* solid Ba(C17H29)2(thf) (C17H29 has SMILES CC(C)(C)c1cc(C(C)(C)C)[c-](C(C)(C)C)c1), 4 formula units per primitive cell of the P21/c molecular crystal: rev-vdW-DF2 mean bond length ⟨d(Ba–O)⟩ 2.769 Å, mean bond length ⟨d(Ba–C)⟩ 3.034 Å, intermolecular d_min(C···H) 2.62 Å, minimum intermolecular H–H distance 2.14 Å, minimum intermolecular C–C distance 3.51 Å